First-principles data

HISS+SOC gives ZrMoS₄ [Pm] (remark: doubtful) a theoretical smallest direct gap of 0.336 eV.

DFT-HSE06 predicts that CuZnHgBSe₄ [I4̄] has a theoretical smallest direct gap of 1.294 eV and a hole mass (harmonic mean over directions) of 0.278 m_e.

HISS predicts that Pb₂MgSnSe₄ [P2/m] (+1.5% strain applied along the [010] axis) has a theoretical smallest direct gap of 0.280 eV.

WC gives NaTl₂AlF₆ [Fm3̄m] a theoretical smallest direct gap of 4.246 eV.

DFT-HSE06 gives BaCaPBr [R3̄m] a theoretical smallest direct gap of 2.891 eV.

DFT-r2SCAN gives ordered Cs₀.₄Li₀.₆I [C2/m] (at 2 GPa) a theoretical smallest direct gap of 4.684 eV.

DFT-PBEsol gives Cu2CdCl4 [P-42m] (on the lattice of Cu2ZnCl4) a theoretical smallest direct gap of 0.874 eV.

DFT-HSE06 predicts that In₇PAs₆ [R3m] (at 6 GPa) has a theoretical smallest direct gap of 0.985 eV.

r2SCAN+SOC predicts that Zn3PBrI2 [Pm] has a theoretical smallest direct gap of 2.332 eV.

GAM predicts that AlVO₄ [Cmcm] (constrained to the ScVO₄ lattice) has a theoretical smallest direct gap of 2.705 eV.

r2SCAN+D3(BJ)-ATM predicts that Al4GaN5 [Immm] has a theoretical smallest direct gap of 4.232 eV.

DFT-PBEsol predicts that Li₃AgBr₂ [I4/mmm] has a theoretical smallest direct gap of 0.299 eV.